Crystal & Symmetry & System & Functional & Remark & Result & experiment \\
\hline
AuAg2Pd6Mg3 & C2/m & +0.8% biaxial strain in the (001) plane & PBEsol & - & density of states within about 0.4 eV of the Fermi level 0.422 states/eV per atom; energy relative to the unstrained cell 1.542 meV/atom; mean in-plane stress, positive in tension 2.005 GPa & - \\
As4Se3 & R-3m & - & r2SCAN+D3(BJ) & - & formation energy -0.07 eV per atom & - \\
BeS & P42/mnm & - & PET-OMAD-S (machine-learned potential) & - & formation energy -1.06 eV per atom & BeS (sphalerite, F-43m): formation enthalpy -56.1 kcal/mol (powder) \\
Al2Sc5N7 & R-3m & +1.5% biaxial strain in the (0001) plane & PET-OMAD-S (machine-learned potential) & - & volume 10.6 Å³ per atom & - \\
Nb2SiSb3 & P-4m2 & - & PBEsol & - & formation energy -0.27 eV per atom & - \\
CuK4CsO2Se & P4/mmm & -0.75% uniaxial strain along [001] & mBEEF & - & volume 29.9 Å³ per atom & - \\
V5HfC3N3 & P3m1 & - & PBEsol+DMFT & - & largest lasting moment of a d shell in the paramagnet 0.175 μB; largest instantaneous moment of a d shell 1.737 μB; mass enhancement of the quasiparticles 1.246 & - \\
HgMn2Mg3S6 & P3m1 & - & TASK & not the ground state & largest spin moment on one atom 4.552 μB & - \\